First-principles data

DFT-r2SCAN run on V2WO8 (Cm) finished: total magnetic moment per atom = 0.0 μB/atom
DFT-r2SCAN run on MnFe4IrGa2 (Pmm2) finished: total magnetic moment per atom = 0.0 μB/atom
r2SCAN+rVV10 run on TiSeF8 (P-1) finished: total magnetic moment per atom = 0.0 μB/atom
DFT-r2SCAN run on Ir2MnGa (R-3m) finished: total magnetic moment per atom = 0.0 μB/atom
DFT-r2SCAN run on CrAuAl2 (P4/mmm) finished: total magnetic moment per atom = 0.0 μB/atom
DFT-r2SCAN run on W2RuC (P-3m1) finished: total magnetic moment per atom = 0.0 μB/atom
DFT-r2SCAN run on GeMo2N4 (Pc) finished: total magnetic moment per atom = 0.0 μB/atom
DFT-r2SCAN run on AlTe (R3m) finished: total magnetic moment per atom = 0.0 μB/atom
r2SCAN+rVV10 run on SbO(PO4) (C2/c) finished: total magnetic moment per atom = 0.0 μB/atom